Computed values

| formula | space group | theory | remark | enthalpy of formation [eV atom⁻¹] |
|---|---|---|---|---|
| YZr₂Rh₃ | P4/mmm, no. 123 | r²SCAN+SOC | - | -0.85 |
| Ga3P2Sb | Cm | r²SCAN+SOC | doubtful: it includes the strain energy of another functional's geometry | -0.36 |